First-principles data

zinc-blende SiGe (F-43m); PBE (remark: doubtful); energy of mixing from Si and Ge in the Fd-3m structure 24.55 meV/atom
ordered Si0.75Ge0.25 (P-4m2); WC (remark: doubtful: it includes the strain energy of another functional's geometry); energy of mixing from Si and Ge in the Fd-3m structure 9.372 meV/atom
ordered Si0.625Ge0.375 (P-43m); r²SCAN+rVV10 (remark: doubtful: it includes the strain energy of another functional's geometry); energy of mixing from Si and Ge in the Fd-3m structure 11.15 meV/atom
ordered Si0.375Ge0.625 (P-43m); rSCAN (remark: doubtful: it includes the strain energy of another functional's geometry); energy of mixing from Si and Ge in the Fd-3m structure 19.11 meV/atom